Simulation summary

When ZrTaSi2 (space group Pmmm) is calculated with WC, the electronic DOS in a window of about ±0.2 eV centered on the Fermi energy is 0.531 states/eV per atom and the Fermi velocity averaged over the Fermi surface is 5.663 10⁵ m/s.
We ran PBEsol+U on CsCl-type ScAl and found that its electronic DOS in a window of about ±0.2 eV centered on the Fermi energy is 0.408 states/eV per atom and its Fermi velocity averaged over the Fermi surface is 4.486 10⁵ m/s.
We ran GGA-PBEsol on AgInBi (space group Imm2, No. 44) ([010] axis strained by +2%, remaining dimensions unchanged) and found that its electronic DOS in a window of about ±0.2 eV centered on the Fermi energy is 0.436 states/eV per atom, its Fermi velocity averaged over the Fermi surface is 9.317 10⁵ m/s and its σ_uniaxial (tensile > 0) is 1.380 GPa.
We ran GGA-PBEsol on Pd3Ni3GeSi2 (space group P-6, No. 174) (+0.8% biaxial strain parallel to (0001)) and found that its electronic DOS in a window of about ±0.2 eV centered on the Fermi energy is 0.243 states/eV per atom, its strain energy is 0.780 meV/atom and its direction-averaged in-plane stress σ_ip (positive for tension) is 1.394 GPa.
When alpha-magnesium (-2% biaxial strain parallel to (0001)) is calculated with PW91, the electronic DOS in a window of about ±0.2 eV centered on the Fermi energy is 0.414 states/eV per atom, the Fermi velocity averaged over the Fermi surface is 9.878 10⁵ m/s and the direction-averaged in-plane stress σ_ip (positive for tension) is -1.604 GPa.
We ran GGA-PBEsol on CoNiO2 (space group R-3m, No. 166) and found that its electronic DOS in a window of about ±0.2 eV centered on the Fermi energy is 0.676 states/eV per atom, its Fermi velocity averaged over the Fermi surface is 1.315 10⁵ m/s, its spin polarisation near the Fermi level is -98.79 % and its maximum local spin moment is 2.372 μ_B.
When Ir2Au2Ga3Si3 (space group Pm, No. 6) is calculated with GGA-PBE, the electronic DOS in a window of about ±0.2 eV centered on the Fermi energy is 0.235 states/eV per atom.
When Ba2SnRuO6 (space group Fm-3m) is calculated with RPBE, the electronic DOS in a window of about ±0.2 eV centered on the Fermi energy is 0.467 states/eV per atom, the spin polarisation near the Fermi level is -77.61 % and the maximum local spin moment is 1.701 μ_B.
We ran GGA-PBE on A15 Nb3Ge (space group Pm-3n) and found that its electronic DOS in a window of about ±0.2 eV centered on the Fermi energy is 1.375 states/eV per atom.
When CoPtSi2 (space group P4/mmm) is calculated with r²SCAN, the electronic DOS in a window of about ±0.2 eV centered on the Fermi energy is 0.539 states/eV per atom and the Fermi velocity averaged over the Fermi surface is 5.570 10⁵ m/s.
We ran GGA-PBE on hexagonal close-packed lanthanum and found that its electronic DOS in a window of about ±0.2 eV centered on the Fermi energy is 1.852 states/eV per atom and its Fermi velocity averaged over the Fermi surface is 3.127 10⁵ m/s.
We ran r²SCAN on AgCuO2 (space group C2/m, No. 12) (-3% biaxial strain parallel to (001)) and found that its electronic DOS in a window of about ±0.2 eV centered on the Fermi energy is 0.213 states/eV per atom and its Fermi velocity averaged over the Fermi surface is 1.792 10⁵ m/s.
When InGaN2 (space group P-6m2, No. 187) is calculated with PBEsol+D3(BJ) (remark: doubtful), the electronic DOS in a window of about ±0.2 eV centered on the Fermi energy is 0.013 states/eV per atom.
We ran GGA-PBEsol on cubic bismuth ferrite and found that its electronic DOS in a window of about ±0.2 eV centered on the Fermi energy is 0.532 states/eV per atom, its spin polarisation near the Fermi level is -63.18 %, its maximum local spin moment is 2.409 μ_B and its E − E(R3c) is 79.68 meV/atom. Measurements on BiFeO3 (R3c) find an ordered moment of 3.8 μB (for Fe, approximate).
We ran GGA-PBEsol on WSnS4 (space group Cmmm, No. 65) (at 3 GPa) and found that its electronic DOS in a window of about ±0.2 eV centered on the Fermi energy is 0.444 states/eV per atom.
We ran LDA (VWN) on α-tungsten carbide and found that its electronic DOS in a window of about ±0.2 eV centered on the Fermi energy is 0.151 states/eV per atom and its Fermi velocity averaged over the Fermi surface is 5.331 10⁵ m/s.
When TiTaSi4 (space group F222) (-2.4% uniaxial strain along [100]) is calculated with GGA-PBE, the electronic DOS in a window of about ±0.2 eV centered on the Fermi energy is 0.282 states/eV per atom, the strain energy is 9.529 meV/atom and the σ_uniaxial (tensile > 0) is -8.698 GPa.
We ran GGA-PBEsol on Cr6CdGe (space group Pm-3, No. 200) (+0.8% biaxial strain parallel to (001)) and found that its electronic DOS in a window of about ±0.2 eV centered on the Fermi energy is 0.699 states/eV per atom, its strain energy is 1.892 meV/atom and its direction-averaged in-plane stress σ_ip (positive for tension) is 3.211 GPa.
When PbSb (space group P-6m2, No. 187) (in the unit cell of PbBi) is calculated with GGA-PBE, the electronic DOS in a window of about ±0.2 eV centered on the Fermi energy is 0.626 states/eV per atom and the Fermi velocity averaged over the Fermi surface is 9.930 10⁵ m/s.
When Co3Zn3As2 (space group Pmm2, No. 25) (in the unit cell of Pt3Zn3As2) is calculated with GGA-PBEsol, the electronic DOS in a window of about ±0.2 eV centered on the Fermi energy is 0.911 states/eV per atom, the spin polarisation near the Fermi level is -45.88 % and the maximum local spin moment is 1.119 μ_B.
When TaTi2PdSi4 (space group Pmmm) is calculated with GGA-PBEsol, the electronic DOS in a window of about ±0.2 eV centered on the Fermi energy is 0.697 states/eV per atom.
We ran GGA-PBEsol on WP2 (space group C2/m) (+6.75% shear strain between [010] and [001]) and found that its electronic DOS in a window of about ±0.2 eV centered on the Fermi energy is 0.219 states/eV per atom, its strain energy is 15.69 meV/atom and its tangential stress is 4.822 GPa.
We ran revPBE+D3 on InAlNSb (space group R3m) (on the lattice of InGaNSb) and found that its electronic DOS in a window of about ±0.2 eV centered on the Fermi energy is 0.246 states/eV per atom.
When Ni6InAs (space group P4/mmm, No. 123) is calculated with GGA-PBEsol (remark: doubtful), the electronic DOS in a window of about ±0.2 eV centered on the Fermi energy is 0.593 states/eV per atom.
When HfTiVN3 (space group I4mm, No. 107) (-1% biaxial strain parallel to (001)) is calculated with GGA-PBEsol, the electronic DOS in a window of about ±0.2 eV centered on the Fermi energy is 0.482 states/eV per atom, the strain energy is 4.706 meV/atom and the direction-averaged in-plane stress σ_ip (positive for tension) is -7.731 GPa.
We ran GGA-PBE on TiAlCu2 (space group P4mm) (on the lattice of TiCoCu2) and found that its electronic DOS in a window of about ±0.2 eV centered on the Fermi energy is 0.532 states/eV per atom and its Fermi velocity averaged over the Fermi surface is 3.505 10⁵ m/s.
We ran LDA on SbInSeTe2 (space group R3m, No. 160) (in the unit cell of SbGaSeTe2) and found that its electronic DOS in a window of about ±0.2 eV centered on the Fermi energy is 0.134 states/eV per atom.
When Ta3W2Ru5 (space group P2/m, No. 10) (at 4 GPa) is calculated with LDA (VWN), the electronic DOS in a window of about ±0.2 eV centered on the Fermi energy is 0.628 states/eV per atom.
We ran r²SCAN on 1T-platinum diselenide and found that its electronic DOS in a window of about ±0.2 eV centered on the Fermi energy is 0.196 states/eV per atom and its Fermi velocity averaged over the Fermi surface is 4.654 10⁵ m/s.
We ran r²SCAN on GaGeSbSe4 (space group I-4m2, No. 119) (at 6 GPa) and found that its electronic DOS in a window of about ±0.2 eV centered on the Fermi energy is 0.236 states/eV per atom.
When Ba2Cu2CS (space group P-6m2, No. 187) is calculated with r2SCAN+rVV10, the electronic DOS in a window of about ±0.2 eV centered on the Fermi energy is 0.194 states/eV per atom.
When rock-salt tantalum nitride is calculated with AM05, the electronic DOS in a window of about ±0.2 eV centered on the Fermi energy is 0.405 states/eV per atom, the isotropic shear modulus μ (Hill approximation) is 132.6 GPa, the Hill-averaged Young's modulus is 354.3 GPa, the elastic constant C11 is 793.2 GPa, the elastic constant C12 is 144.4 GPa and the elastic constant C44 is 65.45 GPa. When TaN (hcp) is measured, the Young's modulus is 575.6 GPa.